Simulation summary

Cu3Au-type Pt₃Ti, +2.4% biaxial strain in the (001) plane, other dimensions held | AM05 | lowest zone-center optical phonon frequency (negative if imaginary): 94.05 cm⁻¹
α-Ti (P6₃/mmc, No. 194) | GFN1-xTB (tight binding) | lowest zone-center optical phonon frequency (negative if imaginary): 151.9 cm⁻¹
SnSe₂, 2D sheet, -1.5% biaxial strain in its plane | GGA-PBEsol | lowest zone-center optical phonon frequency (negative if imaginary): 111.1 cm⁻¹
Pb₂Li₇ (Cmmm, No. 65) | PET-OMAD-S (machine-learned potential) | lowest zone-center optical phonon frequency (negative if imaginary): 37.34 cm⁻¹